First-principles data

K8Nb2O9 (space group P-1) by r²SCAN => formation energy -2.20 eV/atom
titanium osmium gallium hydride (Ti3OsGa5H) (space group No. 174), no spin by r²SCAN => formation energy -0.34 eV/atom
barium mercury oxide (BaHgO2) (space group No. 166) by r²SCAN => formation energy -1.78 eV/atom
hexagonal Pd2Ge by r²SCAN => formation energy -0.52 eV/atom
NbRh5 intermetallic (space group No. 166) by GGA-PBE => formation energy -0.34 eV/atom
SmAlO3 (space group R-3c) by r²SCAN => formation energy -3.62 eV/atom; vs measured: SmAlO3 (perovskite, Pnma): formation enthalpy -1790 kJ/mol (298 K)
Hf5Pt4Sb (space group Pmmn), no spin by r²SCAN+rVV10 => formation energy -1.04 eV/atom
LuTaO4 (space group I41/a) by r²SCAN => formation energy -3.51 eV/atom
gadolinium palladium antimonide (GdPdSb2) (space group No. 129) by r²SCAN => formation energy -0.87 eV/atom
lithium barium nickel germanide (LiBaNiGe) (space group No. 11) by GGA-PBE => formation energy -0.38 eV/atom
LiSi5BO12 (space group P2) by r²SCAN => formation energy -2.86 eV/atom
silver selenide (AgSe) (space group No. 12) by r²SCAN+D4 => formation energy 0.00 eV/atom
ytterbium nickel germanide (YbNiGe) (space group No. 62) by r²SCAN => formation energy -0.70 eV/atom
Hf2Hg intermetallic (space group No. 139) by r²SCAN+rVV10 => formation energy -0.19 eV/atom
Pr3Mg2Pd6 (space group Im-3m) by r²SCAN => formation energy -0.75 eV/atom
lithium yttrium tetrafluoride (space group No. 88) by r²SCAN => formation energy -4.06 eV/atom